Calculated properties

the reaction Al(CH3)3* → Al(CH3)2* + CH3* on Al-terminated RuAl(100) precovered with 22.3 Ru per nm², 1.07 nm² cell | RPBE//rev-vdW-DF2 (remark: the program warned about an electronic state; an adsorbed state may be short-lived; it may split as it lands; the layer is metastable; no saddle was found on the path) | ΔE_max of the proposed path vs. adsorbed reactant 0.11 eV
the reaction Ir(C2H4)(Cp)* → Ir(C2H4)* + (Cp)* on Ir(211) | optB88-vdW//rev-vdW-DF2 (remark: the same calculation in rev-vdW-DF2 missed its lab check; no saddle, as the path falls straight to the products) | ΔE_max of the proposed path vs. adsorbed reactant 0.06 eV
the reaction SiHI* → SiH* + I* on Si-terminated tetragonal WSi2(112) | r²SCAN+rVV10//rev-vdW-DF2 (remark: the same calculation in rev-vdW-DF2 missed its lab check; no saddle was found on the path) | ΔE_max of the proposed path vs. adsorbed reactant 0.17 eV
reaction Ni(CH3N(CH3)CH2C(CH3)O)* → Ni* + CH3N(CH3)CH2C(CH3)O* on Ni-terminated δ-Ni2Si(100) (axes b < a < c) | optB88-vdW//rev-vdW-DF2 (remark: the same calculation in rev-vdW-DF2 missed its lab check; no saddle, as the path falls straight to the products) | ΔE_max of the proposed path vs. adsorbed reactant 0.35 eV
reaction Ni(tmeda)Cl* → Ni(tmeda)* + Cl* on Al/Ni-terminated NiAl(110), tmeda: tetramethylethylenediamine | rev-vdW-DF2 (remark: this method missed its lab check; no saddle, as the path falls straight to the products) | ΔE_max of the proposed path vs. adsorbed reactant 0.16 eV
the reaction SiN(C(CH3)(NCH(CH3)2))(CH(CH3)2)* → iPr-amd* + Si* on Co/Si-terminated CoSi(100), iPr-amd: N,N'-diisopropylacetamidinate | rev-vdW-DF2 (remark: this method missed its lab check; no saddle, as the path falls straight to the products) | ΔE_max of the proposed path vs. adsorbed reactant 0.11 eV
the reaction Ti(NH)Cl* → Ti(HCl)N* on N/Ti-terminated TiN(100) | r²SCAN+rVV10//rev-vdW-DF2 (remark: the same calculation in rev-vdW-DF2 missed its lab check; probably too high; no saddle, and the path may rise further; a reactant or product has no intact minimum) | ΔE_max of the proposed path vs. adsorbed reactant 3.20 eV
reaction Al(CH3CH(CH2)CH3)2(Cp)* → Al(CH3CH(CH2)CH3)2* + (Cp)* on Al-terminated γ-TiAl(110) | r²SCAN+rVV10//rev-vdW-DF2 (remark: the same calculation in rev-vdW-DF2 missed its lab check; no saddle was found on the path; the slab's lower magnetic state isn't used; the top lies below the separated reactants or products) | ΔE_max of the proposed path vs. adsorbed reactant -0.02 eV | E_max of the proposed path vs. gas-phase reactant -0.98 eV
reaction SiH₃F(a) → SiH₂F(a) + H(a) on RhSi(011) in the MnP structure with Si termination (axes b < a < c) | RPBE//rev-vdW-DF2 (remark: no saddle was found on the path) | ΔE_max of the proposed path vs. adsorbed reactant 0.23 eV | E_max of the proposed path vs. gas-phase reactant 0.11 eV
elementary step CoH(PF₃)₂* → CoH(PF₃)* + PF₃* on CoAl(110) with mixed Al/Co termination | r²SCAN+rVV10//rev-vdW-DF2 (remark: the same calculation in rev-vdW-DF2 missed its lab check; the energy of spin polarization is rev-vdW-DF2's; the program warned about an electronic state; may be too high, as its change with spin is borrowed; no saddle, as the path falls straight to the products; the slab's lower magnetic state isn't used; the top lies below the separated reactants or products) | ΔE_max of the proposed path vs. adsorbed reactant -0.11 eV
*SiIOCH(CH₃)₂ → *SiOCH(CH₃)₂ + *I on C54-TiSi₂(111) (Si-terminated) | RPBE//rev-vdW-DF2 (remark: no saddle, as the path falls straight to the products) | ΔE_max of the proposed path vs. adsorbed reactant 0.60 eV
the reaction SiHI* → SiI* + H* on Si-terminated hexagonal MoSi2(10-11) | rev-vdW-DF2 (remark: this method missed its lab check; the surface itself rearranges; no saddle was found on the path) | ΔE_max of the proposed path vs. adsorbed reactant 0.12 eV